crystal & space group & system & method & remark & result \\
\hline
SiCl(CH3)3 adsorbed on Ru(0001) & - & - & detailed balance with unit sticking on r²SCAN+rVV10//rev-vdW-DF2 & the same calculation in rev-vdW-DF2 missed its lab check on binding energies & desorption rate constant at 200 °C, log10(k/s⁻¹) 7.1; desorption rate constant at 300 °C, log10(k/s⁻¹) 8.6; desorption rate constant at 400 °C, log10(k/s⁻¹) 9.6 \\
the gas-phase reaction RhF3 + SiH4 → RhHF2 + SiH3F & - & - & ωB97M-V & - & magnitude of the imaginary frequency at the transition state 171 1/cm; Si···H separation in the TS structure for the bond undergoing scission 1.707 Å; Rh···F separation in the TS structure for the bond undergoing scission 1.974 Å; length of the incipient Rh-H bond at the first-order saddle point 1.679 Å; length of the incipient F-Si bond at the first-order saddle point 1.934 Å \\
reorganized amorphous Si3N4 surface with NH2 and NH terminations after HCl adsorption to a coverage of 6.9 nm⁻² & - & reaction HCl(g) → HCl(surface, split or whole), 1.16 nm² cell & HSE06//r²SCAN+rVV10 & not checked against measurements; a rebuilt layer, which a real surface needn't reach; its edge-sharing tetrahedra may be unusually reactive; one patch of a glass that a learned potential made & integral reaction energy at this coverage, averaged from zero coverage -1.11 eV; avg. reaction energy, initial coverage 5.2 nm⁻², final coverage as stated -0.76 eV \\
clean Si(111)-2×2 with adatoms & - & band of the antisymmetric deformation of GeH3 bonded to Si (2 modes per cell) at the reacting site after the step GeH4(g) → GeH3* + H* (at an adatom and the nearest rest atom (bare Si and bare Si)), 1.5 nm² cell & PBEsol & not checked against measurements; the product may have lower forms & IR intensity per cell with the field normal to the surface 0.0 km/mol \\
SiHF2* → SiHF* + F* on W(110) & - & - & rev-vdW-DF2 & not checked against measurements & surface reaction energy ΔE, each adsorbate in its own cell -0.08 eV \\
the Σ7 (321)[-111] symmetric tilt grain boundary in L12 Al3Sc & - & - & LAK + Landauer transport & the same calculation in r2SCAN missed its lab check on pure metals' clean boundaries & ASR (area-specific resistance) 1.90 fΩ m²; mean electron reflection probability 51.7 %; area-normalized Landauer conductance 0.2725 ×10¹⁵ S/m² \\
gas-phase reaction InF(OH)2 → InF(OH) + OH & - & - & a collision-limit estimate on CCSD(T)//PBE0-D3(BJ) & not checked against measurements & log10 k∞ (s⁻¹), upper bound, 200 °C -19.9; log10 k∞ (s⁻¹), upper bound, 300 °C -13.3; log10 k∞ (s⁻¹), upper bound, 400 °C -8.6 \\
Hf0.5Zr0.5O2:Mg (6.25 cat%) in the monoclinic P21/c phase with compensating V_O on 3.12% of sites & - & clamped to the polar phase's (001) plane at 0% biaxial strain, in its own lowest orientation, one quasi-random Hf15Zr15Mg2O62 cell & HSE06 on r²SCAN+rVV10 geometries & not checked against measurements & theoretical E_gap (counting any defect levels) 5.3 eV \\
gas-phase reaction NbCl5 + SiH4 → NbHCl4 + SiH3Cl & - & - & ωB97M-V//PBE0-D3(BJ) & not checked against measurements & ΔH(298 K) of reaction 12.1 kJ/mol; reaction Gibbs energy, ΔrG, at T = 298 K and p = 1 bar 4 kJ/mol; reaction Gibbs energy, ΔrG, at T = 500 K and p = 1 bar -2 kJ/mol; reaction Gibbs energy, ΔrG, at T = 700 K and p = 1 bar -9 kJ/mol \\
substitutional C atom in the top layer of Ti(0001) & - & C relaxes off the site & rev-vdW-DF2 & this method missed its lab check on pure metals; magnetic, but relaxed without spin; a whole plane shifted sideways, so it may depend on the slab's size & substitutional defect formation energy (μ_C from gaseous CH4 minus 2 H2, μ_Ti from bulk solid Ti) 0.85 eV \\
Ta(NMe2)5 adsorbed on amorphous InGaZnO4 with 6.9 OH per nm² & - & coverage 0.86 per nm², intact & HSE06-D3//r²SCAN+rVV10 & not checked against measurements; one small patch, and a learned potential made the glass; the surface is metastable, as it has a lower form; at best metastable, as a reacted form is lower in r2SCAN+rVV10 & energy of adsorption, negative when adsorption is favorable -1.85 eV \\
β-Ga2O3 & C2/m & C on O's site next to N on O's site, in its lowest form at each charge & HSE06 & not checked against measurements & relaxation volume in charge state +3 with the Fermi level at the valence band maximum 10.2 Å³; relaxation volume ΔV_rel of the +3 charge state, Fermi energy at the conduction band edge 32.5 Å³; dΔE_f/dε for (001) in-plane biaxial strain (positive in tension), q = +3, εF = 0 at the VBM -67 meV/%; slope of defect formation energy vs. tensile strain, uniaxial stress along [100], charge +3, Fermi level at the valence band edge 66 meV/% \\
monoclinic HfO2 (-111) surface after fluorination (18.3 × 10¹⁴ F atoms/cm²) & - & surface F atom (bonded to 2 Hf; 1.1 Å below the adsorbate-free surface's top heavy atom; one of 2 alike) beside intact adsorbed aniline, coverage 0.76 per nm² & r²SCAN+rVV10 & the surface is metastable, as it has a lower form; a bond of the surface opens & distance from F to its nearest bonded Hf neighbour 2.05 Å; maximum F–Hf bond length 2.14 Å \\
(110) surface of NiAl with 1.1 terrace F per nm² & - & etch step *Ni + *F → NiF(g) (the Ni is an adatom, and takes F from the terrace), 0.92 nm² cell & r²SCAN+rVV10 & not checked against measurements; another form of the site takes a further ligand with no barrier; the open-shell product is less sure & overall activation energy with desorption included, taken as the largest climb from any state to a later one 3.90 eV \\
the gas-phase dissociation InH3(py)⁻ → InH2(py) + H⁻ & - & py: pyridine & ωB97M-V//ωB97X-D3(BJ) & not checked against measurements & energy change on dissociation at 0 K 2.99 eV \\
gas-phase reaction ReCl2 → ReCl + Cl & - & - & CCSD(T)//PBE0-D3(BJ) & a ground state's spin is unsure & BDE at 298 K 448.2 kJ/mol \\